[HSE06 hybrid DFT] Cd1 Pb3 Se4 Sn2 Te2 in C2, no. 5: directionally averaged hole effective mass (harmonic mean) = 0.139 mₑ
[HSE06 hybrid DFT] Al8 As4 P3 Sb1 in Pm, no. 6: average distance between Al and its 4 nearest neighbours = 2.454 angstrom
[HSE06 hybrid DFT] Ga3AlN3As in Pm, -2.4% biaxial strain in the (001) plane: strain energy per atom = 14.64 meV per atom, average in-plane stress (tensile positive) = -7.302 GPa
[optB88-vdW] Ge1 Pb3 Si6 in R3m, no. 160: atomic volume = 27.0 Å3/atom
[DFT (PBEsol)] Al1 Au1 Hf1 in F-43m, no. 216 (remark: without LO-TO splitting): highest-frequency Γ mode without LO–TO splitting = 260 cm^-1
[r2SCAN meta-GGA] TaMoPt2 in Cmmm (remark: doubtful): room-temperature resistivity = 25.6 μΩ cm
[PET-OMat-S (machine-learned potential)] Cu2 In1 Sb2 Sn1 in R3m, no. 160 (remark: doubtful: it relaxed to a cell whose proportions differ from the given one's by over 8%; without LO-TO splitting): highest-frequency Γ mode without LO–TO splitting = 131 cm^-1
[PET-MAD-S 1.6 (machine-learned potential)] Ti5 W4 in P-3m1, no. 164: K_0 = 165 GPa